DFT results

According to LAK on r2SCAN geometries, an In atom (bonded to 6 O at 2.09 to 2.40 Å) in amorphous InGaZnO4 (cooled at 3 K/ps) (defect-free, quenched sample 4) (remark: such values missed their lab check, which had only other elements; a learned potential made the glass) has a ¹¹⁵In quadrupolar coupling constant C_Q of -236 MHz. At the r2SCAN level, an In atom (bonded to 5 O and 1 H; to 6 O without the defect; 1.92 Å from the defect) at an O vacancy holding one H (charge +1; as H on metal; the missing O was bonded to 2 In, 1 Ga and 1 Zn; nearest metals Ga at 1.8 Å, In at 2.1 Å, Zn at 2.5 Å, In at 2.5 Å and In at 3.6 Å) in amorphous oxide with a metal composition of In:Ga:Zn = 2:3:1 (remark: such values missed their lab check, which had only other elements; a learned potential made the glass; the sign means little, as η is near 1) shows a ¹¹⁵In quadrupolar coupling constant C_Q of 172 MHz and an electric field gradient asymmetry parameter of 0.96. According to HSE06 on r2SCAN geometries, an In atom (bonded to 5 O at 2.07 to 2.34 Å) in glassy In$_2$O$_3$ (non-defective cell, melt-quench realization 1) (remark: such values missed their lab check, which had only other elements; a learned potential made the glass) has a ¹¹⁵In quadrupolar coupling constant C_Q of -158 MHz. According to r2SCAN, an In atom (bonded to 6 O; to 5 O without the defect; 3.80 Å from the defect) at an O vacancy (charge +2; the missing O was bonded to 2 In, 1 Ga and 1 Zn; nearest metals Ga at 2.3 Å, In at 2.3 Å, In at 2.5 Å, Zn at 2.7 Å and In at 3.6 Å) in amorphous oxide with a metal composition of In:Ga:Zn = 4:1:1 (remark: such values missed their lab check, which had only other elements; a learned potential made the glass; includes a lasting rearrangement of the glass; the sign means little, as η is near 1) has a ¹¹⁵In quadrupolar coupling constant C_Q of 137 MHz and an electric field gradient asymmetry parameter of 0.97. At the HSE06 on r2SCAN geometries level, an In atom (bonded to 6 O; 3.67 Å from the defect) at an O vacancy (charge +2; the missing O was bonded to 3 In and 1 Zn; nearest metals In at 2.4 Å, In at 2.5 Å, In at 2.6 Å, Zn at 2.8 Å and In at 3.5 Å) in amorphous oxide with a metal composition of In:Ga:Zn = 3:1:2 (remark: such values missed their lab check, which had only other elements; a learned potential made the glass) shows a ¹¹⁵In quadrupolar coupling constant C_Q of -111 MHz. According to HSE06 on r2SCAN geometries, an In atom (bonded to 5 O; 3.58 Å from the defect) at an O vacancy (charge +2; the missing O was bonded to 1 Ga and 2 Zn; nearest metals Zn at 2.0 Å, Ga at 2.1 Å, Zn at 2.3 Å, In at 3.5 Å and Ga at 3.6 Å) in amorphous oxide with a metal composition of In:Ga:Zn = 4:2:3 (remark: such values missed their lab check, which had only other elements; a learned potential made the glass) has a ¹¹⁵In quadrupolar coupling constant C_Q of 250 MHz. According to HSE06 on r2SCAN geometries, an In atom (bonded to 5 O; 3.69 Å from the defect) at an O vacancy (charge +2; the missing O was bonded to 3 In and 1 Zn; nearest metals In at 2.3 Å, In at 2.3 Å, Zn at 2.6 Å, In at 2.6 Å and In at 3.7 Å) in amorphous oxide with a metal composition of In:Ga:Zn = 5:1:3 (remark: such values missed their lab check, which had only other elements; a learned potential made the glass) has a ¹¹⁵In quadrupolar coupling constant C_Q of -328 MHz. At the LAK on r2SCAN geometries level, an In atom (bonded to 6 O; 3.33 Å from the defect) at an O vacancy holding one H (charge -1; as H on metal; the missing O was bonded to 3 In; nearest metals In at 1.8 Å, In at 1.9 Å, In at 2.1 Å, Ga at 3.5 Å and In at 3.7 Å) in amorphous oxide with a metal composition of In:Ga:Zn = 3:1:1 (remark: such values missed their lab check, which had only other elements; a learned potential made the glass; it may ionize in a larger cell; metals trap two of the electrons, and in HSE06 such forms are almost never as stable as charge +1) shows a ¹¹⁵In quadrupolar coupling constant C_Q of -316 MHz. At the r2SCAN with semicore states level, an In atom (bonded to 5 O at 2.08 to 2.16 Å) in amorphous oxide with a metal composition of In:Ga:Zn = 1:3:2 (non-defective cell, melt-quench realization 4) (remark: such values missed their lab check, which had only other elements; a learned potential made the glass) shows a ¹¹⁵In quadrupolar coupling constant C_Q of 179 MHz. At the LAK on r2SCAN geometries level, an In atom (bonded to 5 O at 2.04 to 2.61 Å) in amorphous In-Ga-Zn oxide (In:Ga:Zn = 2:2:1) (defect-free, quenched sample 4) (remark: such values missed their lab check, which had only other elements; a learned potential made the glass) shows a ¹¹⁵In quadrupolar coupling constant C_Q of -245 MHz. According to r2SCAN with semicore states, an In atom (bonded to 5 O at 2.00 to 2.24 Å) in indium zinc oxide (amorphous, 5 In per 1 Zn) (non-defective cell, melt-quench realization 2) (remark: such values missed their lab check, which had only other elements; a learned potential made the glass) has a ¹¹⁵In quadrupolar coupling constant C_Q of -223 MHz. At the LAK on r2SCAN geometries level, an In atom (bonded to 6 O; 3.95 Å from the defect) at interstitial H (charge -1; as H on metal; nearest metals In at 1.8 Å, Ga at 2.1 Å, Ga at 3.1 Å, Ga at 3.4 Å and Ga at 3.7 Å) in indium gallium oxide (amorphous, 1 In per 2 Ga) (remark: such values missed their lab check, which had only other elements; a learned potential made the glass; usually not the lowest form at this charge) shows a ¹¹⁵In quadrupolar coupling constant C_Q of 91 MHz. At the HSE06 on r2SCAN geometries level, an In atom (with a share of the trapped electrons; neighbours O at 2.14, 2.17, 2.19 and 2.46 Å; nearest metal Zn at 2.54 Å; 1.52 Å from the defect) at an O vacancy (charge 0; the missing O was bonded to 1 In and 3 Zn; nearest metals In at 1.5 Å, Zn at 1.5 Å, Zn at 2.4 Å, Zn at 2.9 Å and In at 3.5 Å) in amorphous oxide with a metal composition of In:Ga:Zn = 5:1:6 (remark: such values missed their lab check, which had only other elements; a learned potential made the glass; it may ionize in a larger cell) shows a ¹¹⁵In quadrupolar coupling constant C_Q of -182 MHz and an electric field gradient asymmetry parameter of 0.56. At the LAK on r2SCAN geometries level, an In atom (bonded to 6 O; 3.31 Å from the defect) at interstitial H (charge +1; as a hydroxyl; nearest metals In at 2.5 Å, In at 2.6 Å, In at 2.9 Å, In at 3.2 Å and Zn at 3.2 Å) in indium zinc oxide (amorphous, 1 In per 1 Zn) (remark: such values missed their lab check, which had only other elements; a learned potential made the glass; includes a lasting rearrangement of the glass; the sign means little, as η is near 1) shows a ¹¹⁵In quadrupolar coupling constant C_Q of -86 MHz. According to r2SCAN, an In atom (bonded to 5 O at 2.09 to 2.30 Å) in amorphous In-Ga-Zn oxide (In:Ga:Zn = 1:2:1) (defect-free, quenched sample 1) (remark: such values missed their lab check, which had only other elements; a learned potential made the glass) has a ¹¹⁵In quadrupolar coupling constant C_Q of -215 MHz and an electric field gradient asymmetry parameter of 0.42. At the r2SCAN with semicore states level, an In atom (bonded to 5 O at 2.07 to 2.13 Å) in indium gallium oxide (amorphous, 3 In per 1 Ga) (non-defective cell, melt-quench realization 1) (remark: such values missed their lab check, which had only other elements; a learned potential made the glass) shows a ¹¹⁵In quadrupolar coupling constant C_Q of -79 MHz.